Compound, Symmetry, Functional, RPBE ΔΔE_ads (O − CO) [eV]
Ga2Hf6Ir, "P-62m, #189", RPBE, -0.44